First-principles data

r2SCAN+SOC gives Heusler YCu2In an average DOS within approximately ±0.2 eV of the Fermi level of 0.319 states/eV per atom.

optB86b-vdW predicts that WAu6Sn [P4/mmm, No. 123] has an average DOS within approximately ±0.2 eV of the Fermi level of 0.767 states/eV per atom.

WC gives LiCu3 [Pmm2] an average DOS within approximately ±0.2 eV of the Fermi level of 0.333 states/eV per atom.

MS0 predicts that Y2IrPdC [P4/mmm] has an average DOS within approximately ±0.2 eV of the Fermi level of 0.399 states/eV per atom.

r2SCAN+rVV10 predicts that MoPt3 [P63/mmc] has an average DOS within approximately ±0.2 eV of the Fermi level of 0.663 states/eV per atom.

PBEsol gives SrPdMg [P-6m2, No. 187] an average DOS within approximately ±0.2 eV of the Fermi level of 0.426 states/eV per atom, a Fermi velocity averaged over the Fermi surface of 6.410 10⁵ m/s, a polycrystalline shear modulus in the Voigt-Reuss-Hill approximation of 13.08 GPa, an E_VRH of 35.44 GPa, a stiffness matrix element C11 of 67.41 GPa and a stiffness matrix element C12 of 52.11 GPa.

HSE06 gives WNbC2 [Amm2] (on the lattice of WMoC2) an average DOS within approximately ±0.2 eV of the Fermi level of 0.484 states/eV per atom.

r2SCAN predicts that MgZnSi [P-62m] has an average DOS within approximately ±0.2 eV of the Fermi level of 0.264 states/eV per atom.

PBEsol predicts that Ti2N [P-3m1] (+2.4% shear strain between [11-20] and [1-100]) has an average DOS within approximately ±0.2 eV of the Fermi level of 1.069 states/eV per atom, a Fermi velocity averaged over the Fermi surface of 2.117 10⁵ m/s, a strain energy Es of 3.172 meV per atom and a shear stress of 3.643 GPa.

BEEF-vdW predicts that MoVS2Se2 [P3m1, No. 156] has an average DOS within approximately ±0.2 eV of the Fermi level of 0.195 states/eV per atom, a spin polarization near EF of -61.48 %, a polycrystalline shear modulus in the Voigt-Reuss-Hill approximation of 19.63 GPa, an E_VRH of 48.48 GPa, a stiffness matrix element C11 of 153.9 GPa and a stiffness matrix element C12 of 41.64 GPa.

LDA (VWN) predicts that BaCaAu2Ag2 [P-3m1, No. 164] (at 8 GPa) has an average DOS within approximately ±0.2 eV of the Fermi level of 0.308 states/eV per atom.

r2SCAN predicts that orthorhombic Cu2GeSe3 (-1% biaxial strain in the (001) plane) has an average DOS within approximately ±0.2 eV of the Fermi level of 0.118 states/eV per atom, a strain energy Es of 1.057 meV per atom and an average in-plane stress (tensile positive) of -0.799 GPa.

SCAN+rVV10 predicts that Zr2PdCu3In2 [P-4m2, No. 115] has an average DOS within approximately ±0.2 eV of the Fermi level of 0.230 states/eV per atom.

optB88-vdW gives HfZnAl2 [P4/mmm, No. 123] an average DOS within approximately ±0.2 eV of the Fermi level of 0.259 states/eV per atom and a Fermi velocity averaged over the Fermi surface of 8.146 10⁵ m/s.

LDA predicts that Sc2PBi [P63/mmc, No. 194] has an average DOS within approximately ±0.2 eV of the Fermi level of 0.531 states/eV per atom.

PBEsol gives Rh3In4 [Cmmm] an average DOS within approximately ±0.2 eV of the Fermi level of 0.477 states/eV per atom, a polycrystalline shear modulus in the Voigt-Reuss-Hill approximation of 57.25 GPa, an E_VRH of 151.5 GPa, an isotropic Poisson ratio (VRH) of 0.323, a longitudinal sound velocity vl (polycrystalline) of 4.663 km/s and an aggregate shear-wave velocity VS of 2.383 km/s.

r2SCAN gives Ca2NiPtGa [Imm2, No. 44] (at 1.5 GPa) an average DOS within approximately ±0.2 eV of the Fermi level of 0.463 states/eV per atom.

r2SCAN gives BaAgAu2Zn [I-4m2, No. 119] an average DOS within approximately ±0.2 eV of the Fermi level of 0.427 states/eV per atom, an orientationally averaged unscreened plasma frequency of 4.912 eV, an ab-plane unscreened plasma frequency of 4.864 eV, a Drude plasma energy ħω_p along the c axis of 5.009 eV, a direction-averaged ρλ of 15.66 10⁻¹⁶ Ω m² and a basal-plane ρλ of 16.00 10⁻¹⁶ Ω m².

WC predicts that D022 TaPd3 [I4/mmm] (+2.4% uniaxial strain along [100]) has an average DOS within approximately ±0.2 eV of the Fermi level of 0.374 states/eV per atom and a Fermi velocity averaged over the Fermi surface of 5.150 10⁵ m/s.

PBEsol predicts that AuPdSn [P4/nmm] has an average DOS within approximately ±0.2 eV of the Fermi level of 0.452 states/eV per atom, an orientationally averaged unscreened plasma frequency of 6.451 eV, an ab-plane unscreened plasma frequency of 6.243 eV, a Drude plasma energy ħω_p along the c axis of 6.846 eV, a direction-averaged ρλ of 10.52 10⁻¹⁶ Ω m² and a basal-plane ρλ of 10.99 10⁻¹⁶ Ω m².

LDA gives HfTe [P-6m2, No. 187] (at 4 GPa) an average DOS within approximately ±0.2 eV of the Fermi level of 0.114 states/eV per atom.

MS1 predicts that SnGeAs2 [I-42d] has an average DOS within approximately ±0.2 eV of the Fermi level of 0.304 states/eV per atom.

LDA+SOC predicts that LaAl [I4/mmm, No. 139] has an average DOS within approximately ±0.2 eV of the Fermi level of 1.014 states/eV per atom.

PBEsol predicts that CaRhSi3 [I4mm, No. 107] (on the lattice of CaRhGe3) has an average DOS within approximately ±0.2 eV of the Fermi level of 0.391 states/eV per atom, an orientationally averaged unscreened plasma frequency of 4.245 eV, an ab-plane unscreened plasma frequency of 4.046 eV, a Drude plasma energy ħω_p along the c axis of 4.617 eV, a direction-averaged ρλ of 17.02 10⁻¹⁶ Ω m² and a basal-plane ρλ of 18.90 10⁻¹⁶ Ω m².

LDA (VWN) predicts that Ba2Au2Sn [Immm] (+3% biaxial strain in the (100) plane) has an average DOS within approximately ±0.2 eV of the Fermi level of 0.409 states/eV per atom.

r2SCAN+rVV10 predicts that MnCuZn6 [P4/mmm, No. 123] (+2% biaxial strain in the (001) plane, other dimensions held) has an average DOS within approximately ±0.2 eV of the Fermi level of 0.264 states/eV per atom, a spin polarization near EF of -25.52 %, a largest on-site spin moment of 3.732 μ_B, a strain energy Es of 7.401 meV per atom and an average in-plane stress (tensile positive) of 4.171 GPa.

r2SCAN+D3(BJ)-ATM predicts that LaPdZn2 [R3m, No. 160] has an average DOS within approximately ±0.2 eV of the Fermi level of 0.645 states/eV per atom and a Fermi velocity averaged over the Fermi surface of 4.215 10⁵ m/s.

PBEsol predicts that MgCu2ZnGa2 [P-3m1] (on the lattice of MgIr2ZnGa2) has an average DOS within approximately ±0.2 eV of the Fermi level of 0.275 states/eV per atom, an orientationally averaged unscreened plasma frequency of 7.391 eV, an ab-plane unscreened plasma frequency of 7.089 eV, a Drude plasma energy ħω_p along the c axis of 7.961 eV, a direction-averaged ρλ of 9.741 10⁻¹⁶ Ω m² and a basal-plane ρλ of 10.41 10⁻¹⁶ Ω m².

HISS gives VAg [P4/nmm, No. 129] an average DOS within approximately ±0.2 eV of the Fermi level of 0.576 states/eV per atom.

TPSS gives Zr2N [R-3m, No. 166] an average DOS within approximately ±0.2 eV of the Fermi level of 0.710 states/eV per atom and a Fermi velocity averaged over the Fermi surface of 3.859 10⁵ m/s.

HSE06 predicts that SrPdGe3 [I4mm] has an average DOS within approximately ±0.2 eV of the Fermi level of 0.322 states/eV per atom.

r2SCAN predicts that Au6CdAg [Cmmm, No. 65] has an average DOS within approximately ±0.2 eV of the Fermi level of 0.268 states/eV per atom.